Task: estimate the ωB97M-V/C-PCM//B3LYP-D4 result for the aqueous cleavage of the Si-Si bond of SiH2(OH)-SiH3 (a cluster model of silicon) by NH2O⁻ (3 further explicit waters, etchant at 1 mol/L, associative path) (remark: this method missed its lab check).
Answer: Gibbs free energy barrier at 25 °C (largest rise from the reactants or any preceding minimum) 30.3 kJ/mol and base-10 logarithm of the per-bond Eyring rate in s⁻¹ at 25 °C and an etchant concentration of 1 mol L⁻¹ 7.5

Q: What does LC-ωPBE-D3(BJ)/SMD//B3LYP-D4 give for the H3PO4-assisted Si-Ge hydrolysis step in aqueous etching of SiGe (modeled by the SiH(GeH3)2-GeH3 cluster) (3 further explicit waters, etchant at 1 mol/L, direct path with no adduct) (remark: this method missed its lab check; ωB97M-V's barriers for Ge and SiGe are far above those from measured etch rates)?
A: The Gibbs free energy barrier at 25 °C (largest rise from the reactants or any preceding minimum) is 144.1 kJ/mol and the base-10 logarithm of the per-bond Eyring rate in s⁻¹ at 25 °C and an etchant concentration of 1 mol L⁻¹ is -12.5.

Q: What does ωB97M-V/C-PCM//B3LYP-D4 give for the cleavage of the B–O bond in the borosilicate glass model cluster B(OH)2–OSi(OH)3 by aqueous F⁻ (2 further explicit waters, etchant at 1 mol/L, associative path) (remark: this method missed its lab check)?
A: The Gibbs free energy barrier at 25 °C (largest rise from the reactants or any preceding minimum) is 77.5 kJ/mol and the base-10 logarithm of the per-bond Eyring rate in s⁻¹ at 25 °C and an etchant concentration of 1 mol L⁻¹ is -0.8.

Q: What does r2SCAN-D4/SMD//B3LYP-D4 give for the aqueous cleavage of the Si-O bond of Si(OH)F2-OSiH3 (a cluster model of SiO2) by H3PO4 (6 further explicit waters, etchant at 1 mol/L, associative path) (remark: this method missed its lab check)?
A: The Gibbs free energy barrier at 25 °C (largest rise from the reactants or any preceding minimum) is 48.5 kJ/mol and the base-10 logarithm of the per-bond Eyring rate in s⁻¹ at 25 °C and an etchant concentration of 1 mol L⁻¹ is 4.3.

Task: estimate the r2SCAN-D4/SMD//B3LYP-D4 result for bond-breaking attack by aqueous HF, with H3O⁺ present, on the Hf–O bond of the Hf-silicate model cluster Hf(OSiH3)2(OH)–OSiH3 (3 further explicit waters, etchant at 1 mol/L, its parts already together, a second alternative to the lowest path found, a path on which the metal first binds the new group) (remark: this method missed its lab check; the metal has fewer neighbors than in many solids, so may react far more easily than its film; the metal may hold too few waters; ωB97M-V's barriers on metals are below measured ones; forms with a further bridge, which can be much lower, were left out).
Answer: Gibbs free energy barrier at 25 °C (largest rise from the reactants or any preceding minimum) 37.0 kJ/mol

Task: estimate the ωB97M-V/C-PCM//B3LYP-D4 result for the NH3-assisted Si(NH2)F2-N(SiH3)2 + H2O reaction (aqueous Si–N cleavage, silicon nitride cluster model) (3 further explicit waters, etchant at 1 mol/L, an alternative to the lowest path found, associative path) (remark: this method missed its lab check; ωB97M-V's Si-N barriers are far below those from measured etch rates).
Answer: Gibbs free energy barrier at 25 °C (largest rise from the reactants or any preceding minimum) 41.8 kJ/mol

Q: What does ωB97M-V/SMD//B3LYP-D4 give for the wet chemical oxidation of the Ga-As bond in GaAs (cluster model Ga(OH)2(H2O)-AsH2) by aqueous H2O2 (1 further explicit water, etchant at 1 mol/L, a third alternative to the lowest path found, one-step oxidation) (remark: this method missed its lab check; a closed shell was kept, though an open one is lower; the metal has fewer neighbors than in many solids, so may react far more easily than its film; the metal may hold too few waters; ωB97M-V's barriers on metals are below measured ones)?
A: The Gibbs free energy barrier at 25 °C (largest rise from the reactants or any preceding minimum) is 142.1 kJ/mol.

Task: estimate the ωB97M-V/C-PCM//B3LYP-D4 result for the Si–C cleavage reaction Si(OH)2F–CH3 + OH⁻ + N(CH3)4⁺ in water (cluster model of low-κ OSG) (3 further explicit waters, etchant at 1 mol/L, its parts already together, associative path) (remark: this method missed its lab check; B3LYP-D4 and ωB97M-V disagree, so the saddle may be misplaced).
Answer: Gibbs free energy barrier at 25 °C (largest rise from the reactants or any preceding minimum) 125.7 kJ/mol and log10 of the Eyring rate constant per bond (s⁻¹) at 25 °C and 1 M preassociated etchant -9.2

Task: estimate the r2SCAN-D4/SMD//B3LYP-D4 result for aqueous germanium–germanium bond oxidation in the GeH(GeH3)2–GeH3 cluster model of Ge with ClO⁻ as the oxidant (3 further explicit waters, etchant at 1 mol/L, one-step oxidation) (remark: this method missed its lab check; only the oxidant's O transfer was searched, and its Cl transfer may be much faster; ωB97M-V's barriers for Ge and SiGe are far above those from measured etch rates).
Answer: Gibbs free energy barrier at 25 °C (largest rise from the reactants or any preceding minimum) 86.9 kJ/mol and base-10 logarithm of the per-bond Eyring rate in s⁻¹ at 25 °C and an etchant concentration of 1 mol L⁻¹ -2.4

Q: What does PBE0-D3(BJ)/SMD//B3LYP-D4 give for the aqueous cleavage of the Si-C bond of Si(OH)3-CH2F (a cluster model of a low-k film, as made or after a plasma) by HF (3 further explicit waters, etchant at 1 mol/L, associative path) (remark: this method missed its lab check)?
A: The Gibbs free energy barrier at 25 °C (largest rise from the reactants or any preceding minimum) is 148.0 kJ/mol and the base-10 logarithm of the per-bond Eyring rate in s⁻¹ at 25 °C and an etchant concentration of 1 mol L⁻¹ is -13.1.

Task: estimate the LC-ωPBE-D3(BJ)/SMD//B3LYP-D4 result for Si-H oxidation in SiH(SiH3)2-H by H2O2 with HF in water (Si cluster model) (3 further explicit waters, etchant at 1 mol/L, its parts already together, one-step oxidation) (remark: this method missed its lab check).
Answer: Gibbs free energy barrier at 25 °C (largest rise from the reactants or any preceding minimum) 164.9 kJ/mol and log10 of the Eyring rate constant per bond (s⁻¹) at 25 °C and 1 M preassociated etchant -16.1

Task: estimate the ωB97M-V/SMD//B3LYP-D4 result for the reaction in which HF cleaves the Ge–N bond of GeF3-NH2, a model fragment of an oxidised germanium nitride surface, in an aqueous medium (3 further explicit waters, etchant at 1 mol/L, associative path) (remark: this method missed its lab check).
Answer: Gibbs free energy barrier at 25 °C (largest rise from the reactants or any preceding minimum) 93.2 kJ/mol and base-10 logarithm of the per-bond Eyring rate in s⁻¹ at 25 °C and an etchant concentration of 1 mol L⁻¹ -3.5

Task: estimate the PBE0-D3(BJ)/SMD//B3LYP-D4 result for the aqueous cleavage of the Si-O bond of Si(CH2CH2CF3)(OH)2-OSiH3 (a cluster model of a low-k film or a silane's monolayer) by water (3 further explicit waters, in pure water, an alternative to the lowest path found, associative path) (remark: this method missed its lab check).
Answer: Gibbs free energy barrier at 25 °C (largest rise from the reactants or any preceding minimum) 99.4 kJ/mol

Task: estimate the r2SCAN-D4/SMD//B3LYP-D4 result for the aqueous cleavage of the Sn-O bond of Sn(OH)3-OSn(OH)3 (a cluster model of SnO2) by F⁻ (6 further explicit waters, etchant at 1 mol/L, an alternative to the lowest path found, a path on which the metal first binds the new group) (remark: this method missed its lab check; rough, as a constrained structure stands in for a saddle; the metal has fewer neighbors than in many solids, so may react far more easily than its film; the metal may hold too few waters; ωB97M-V's barriers on metals are below measured ones; forms with a further bridge, which can be much lower, were left out).
Answer: Gibbs free energy barrier at 25 °C (largest rise from the reactants or any preceding minimum) 56.7 kJ/mol

Q: What does PBE0-D3(BJ)/SMD//B3LYP-D4 give for the aqueous cleavage of the Si-O bond of Si(OH)2-O in the ring Si(OH)2O(SiH2O) (a cluster model of strained SiO2) by two HF (3 further explicit waters, etchant at 1 mol/L, its parts already together, an alternative to the lowest path found, associative path) (remark: this method missed its lab check)?
A: The Gibbs free energy barrier at 25 °C (largest rise from the reactants or any preceding minimum) is 39.6 kJ/mol.

Q: What does r2SCAN-D4/SMD//B3LYP-D4 give for the aqueous cleavage of the Ti-N bond of TiF3-NHTi(OH)3 (a cluster model of the oxidised surface of a nitride of Ti) by HF2⁻ (3 further explicit waters, etchant at 1 mol/L, an alternative to the lowest path found, a path on which the metal first binds the new group) (remark: this method missed its lab check; rough, as a constrained structure stands in for a saddle; the metal has fewer neighbors than in many solids, so may react far more easily than its film; the metal may hold too few waters; ωB97M-V's barriers on metals are below measured ones; forms with a further bridge, which can be much lower, were left out)?
A: The Gibbs free energy barrier at 25 °C (largest rise from the reactants or any preceding minimum) is 48.9 kJ/mol.

Task: estimate the PBE0-D3(BJ)/SMD//B3LYP-D4 result for the Si-H cleavage reaction between the F⁻ anion and silicon in aqueous media (cluster model: SiH(SiH3)2-H) (6 further explicit waters, etchant at 1 mol/L, an alternative to the lowest path found, direct path with no adduct) (remark: this method missed its lab check).
Answer: Gibbs free energy barrier at 25 °C (largest rise from the reactants or any preceding minimum) 116.8 kJ/mol

Q: What does ωB97M-V/SMD//B3LYP-D4 give for the aqueous cleavage of the Ge-Si bond of GeH2(SiH3)-SiH3 (a cluster model of SiGe) by HF2⁻ (no further explicit waters, etchant at 1 mol/L, direct path with no adduct) (remark: this method missed its lab check; with so few waters the barrier may be far off; ωB97M-V's barriers for Ge and SiGe are far above those from measured etch rates)?
A: The Gibbs free energy barrier at 25 °C (largest rise from the reactants or any preceding minimum) is 139.0 kJ/mol, the base-10 logarithm of the per-bond Eyring rate in s⁻¹ at 25 °C and an etchant concentration of 1 mol L⁻¹ is -11.6 and the common logarithm of the per-bond second-order rate constant k2 in L mol⁻¹ s⁻¹ (Eyring theory, 25 °C, infinite dilution) is -11.6.

Q: What does ωB97M-V/SMD//B3LYP-D4 give for the acidic hydrolysis of Si(OH)3-OH at the Si-O bond by H3O⁺ in aqueous solution (1 further explicit water, etchant at 1 mol/L, associative path) (remark: this method missed its lab check; with so few waters the barrier may be far off)?
A: The Gibbs free energy barrier at 25 °C (largest rise from the reactants or any preceding minimum) is 55.9 kJ/mol, the base-10 logarithm of the per-bond Eyring rate in s⁻¹ at 25 °C and an etchant concentration of 1 mol L⁻¹ is 3.0 and the common logarithm of the per-bond second-order rate constant k2 in L mol⁻¹ s⁻¹ (Eyring theory, 25 °C, infinite dilution) is 3.0.

Task: estimate the DLPNO-CCSD(T)/CBS//B3LYP-D4 plus ωB97M-V/SMD solvation result for the hydrolytic cleavage of the Si–O bond in aqueous Si(OH)3-OH (4 further explicit waters, in pure water, an alternative to the lowest path found, associative path) (remark: this method missed its lab check).
Answer: Gibbs free energy barrier at 25 °C (largest rise from the reactants or any preceding minimum) 98.9 kJ/mol

Q: What does r2SCAN-D4/SMD//B3LYP-D4 give for the H3O⁺-assisted cleavage of the Si-Si bond in the silicon model cluster SiH2F-SiH3 by HF in water (3 further explicit waters, etchant at 1 mol/L, its parts already together, an alternative to the lowest path found, direct path with no adduct) (remark: this method missed its lab check)?
A: The Gibbs free energy barrier at 25 °C (largest rise from the reactants or any preceding minimum) is 115.1 kJ/mol.

Q: What does ωB97M-V/SMD//B3LYP-D4 give for aqueous-phase Si-N cleavage by HF + HCl in Si(NHSiH3)2(NH2)-NH2 (SiN cluster model) (3 further explicit waters, etchant at 1 mol/L, its parts already together, associative path) (remark: this method missed its lab check; ωB97M-V's Si-N barriers are far below those from measured etch rates)?
A: The Gibbs free energy barrier at 25 °C (largest rise from the reactants or any preceding minimum) is 53.7 kJ/mol and the log10 of the Eyring rate constant per bond (s⁻¹) at 25 °C and 1 M preassociated etchant is 3.4.

Q: What does ωB97M-V/C-PCM//B3LYP-D4 give for the reaction SiF3-Si(OH)3 + HF (Si-Si cleavage, aqueous, Si cluster model) (3 further explicit waters, etchant at 1 mol/L, associative path) (remark: this method missed its lab check)?
A: The maximum Gibbs energy rise from the reactants or any on- or off-path minimum to a later transition state at 25 °C is 85.8 kJ/mol and the base-10 logarithm of the per-bond Eyring rate in s⁻¹ at 25 °C and an etchant concentration of 1 mol L⁻¹ is -2.2.

Q: What does r2SCAN-D4/SMD//B3LYP-D4 give for HO2⁻ oxidation of the Si-Si bond in SiF3-Si(SiH3)2GeH3, a cluster model of SiGe, in water (3 further explicit waters, etchant at 1 mol/L, multistep oxidation) (remark: this method missed its lab check)?
A: The Gibbs free energy barrier at 25 °C (largest rise from the reactants or any preceding minimum) is 24.0 kJ/mol and the base-10 logarithm of the per-bond Eyring rate in s⁻¹ at 25 °C and an etchant concentration of 1 mol L⁻¹ is 8.6.

Task: estimate the PBE0-D3(BJ)/SMD//B3LYP-D4 result for the rupture of the Si–N linkage of Si(NH2)(OH)2–NHSiH3 (a molecular model of silicon nitride) by H3PO4 and H3O⁺ acting together in water (3 further explicit waters, etchant at 1 mol/L, its parts already together, associative path) (remark: this method missed its lab check; probably overstates the barrier, as another protonated group would leave first; ωB97M-V's Si-N barriers are far below those from measured etch rates).
Answer: Gibbs free energy barrier at 25 °C (largest rise from the reactants or any preceding minimum) 24.7 kJ/mol and log10 of the Eyring rate constant per bond (s⁻¹) at 25 °C and 1 M preassociated etchant 8.5

Task: estimate the ωB97M-V/C-PCM//B3LYP-D4 result for the aqueous cleavage of the Ga-O bond of Ga(OH)2(H2O)-OSn(OH)3 (a cluster model of an oxide of In, Ga, Zn or Sn, such as IGZO or ITO) by HF (3 further explicit waters, etchant at 1 mol/L, a path on which the metal first binds the new group) (remark: this method missed its lab check; the metal has fewer neighbors than in many solids, so may react far more easily than its film; the metal may hold too few waters; ωB97M-V's barriers on metals are below measured ones; forms with a further bridge, which can be much lower, were left out).
Answer: Gibbs free energy barrier at 25 °C (largest rise from the reactants or any preceding minimum) 34.7 kJ/mol and base-10 logarithm of the per-bond Eyring rate in s⁻¹ at 25 °C and an etchant concentration of 1 mol L⁻¹ 6.7

Task: estimate the ωB97M-V/SMD//B3LYP-D4 result for the oxidative attack of H2O2 together with NH3 on the Si–Si bond of the silicon model cluster SiH2F-SiH3 in water (3 further explicit waters, etchant at 1 mol/L, its parts already together, multistep oxidation) (remark: this method missed its lab check).
Answer: Gibbs free energy barrier at 25 °C (largest rise from the reactants or any preceding minimum) 33.4 kJ/mol and log10 of the Eyring rate constant per bond (s⁻¹) at 25 °C and 1 M preassociated etchant 6.9

Task: estimate the LC-ωPBE-D3(BJ)/SMD//B3LYP-D4 result for H3O⁺-assisted Ge–O bond scission of Ge(OH)3-OH by aqueous HF (3 further explicit waters, etchant at 1 mol/L, its parts already together, an alternative to the lowest path found, associative path) (remark: this method missed its lab check).
Answer: Gibbs free energy barrier at 25 °C (largest rise from the reactants or any preceding minimum) 41.1 kJ/mol

Q: What does ωB97M-V/C-PCM//B3LYP-D4 give for aqueous-phase Si-N cleavage by HF + HCl in Si(NHSiH3)F2-NHSiH3 (SiN cluster model) (3 further explicit waters, etchant at 1 mol/L, its parts already together, associative path) (remark: this method missed its lab check; ωB97M-V's Si-N barriers are far below those from measured etch rates)?
A: The Gibbs free energy barrier at 25 °C (largest rise from the reactants or any preceding minimum) is 60.2 kJ/mol and the log10 of the Eyring rate constant per bond (s⁻¹) at 25 °C and 1 M preassociated etchant is 2.2.

Q: What does PBE0-D3(BJ)/SMD//B3LYP-D4 give for the aqueous etch step in which HF breaks the Si-O bond of the Ga-silicate cluster Si(OH)3-OGa(OH)2(H2O) (3 further explicit waters, etchant at 1 mol/L, an alternative to the lowest path found, associative path) (remark: this method missed its lab check; the metal has fewer neighbors than in many solids, so may react far more easily than its film; the metal may hold too few waters; forms with a further bridge, which can be much lower, were left out)?
A: The Gibbs free energy barrier at 25 °C (largest rise from the reactants or any preceding minimum) is 57.6 kJ/mol.

Q: What does ωB97M-V/SMD//B3LYP-D4 give for Ge–Si bond scission in GeH3-SiH3, a molecular model of SiGe, via acidic hydrolysis with H3O⁺ in water (3 further explicit waters, etchant at 1 mol/L, direct path with no adduct) (remark: this method missed its lab check; ωB97M-V's barriers for Ge and SiGe are far above those from measured etch rates)?
A: The Gibbs free energy barrier at 25 °C (largest rise from the reactants or any preceding minimum) is 203.7 kJ/mol, the base-10 logarithm of the per-bond Eyring rate in s⁻¹ at 25 °C and an etchant concentration of 1 mol L⁻¹ is -22.9 and the common logarithm of the per-bond second-order rate constant k2 in L mol⁻¹ s⁻¹ (Eyring theory, 25 °C, infinite dilution) is -22.9.

Q: What does LC-ωPBE-D3(BJ)/SMD//B3LYP-D4 give for the aqueous oxidation of the Si-Si bond of Si(SiH3)F2-SiH3 (a cluster model of silicon) by HO2⁻ (2 further explicit waters, etchant at 1 mol/L, an alternative to the lowest path found, multistep oxidation) (remark: this method missed its lab check; rough, as a constrained structure stands in for a saddle)?
A: The Gibbs free energy barrier at 25 °C (largest rise from the reactants or any preceding minimum) is 40.6 kJ/mol.